Cu2GaAsSe4 [No. 121]
functional: PET-OMat-S (machine-learned potential)
remark: without LO-TO splitting
highest phonon wavenumber at q = 0 (without LO–TO splitting): 215 cm^-1

intermetallic MgCoGa2 [No. 14]
functional: r2SCAN
electronic density of states near the Fermi level (within about 0.4 eV): 0.346 states/eV per atom

RhAsS [No. 29]
functional: HSE06
computed largest E_g near the Fermi energy: 1.867 eV
computed energy gap between occupied and unoccupied states: 1.867 eV
lab value: RhAsS (phase not stated): band gap = 1.2 eV

cesium zinc indium chloride CsZnInCl6 [No. 149], (11-20) face, film 6.5 angstroms in thickness
functional: HSE06
average nearest-neighbor distance ⟨d_NN⟩: 2.432 Å
slab thickness between the outermost nuclei: 6.868 Å
smallest interatomic separation: 2.174 Å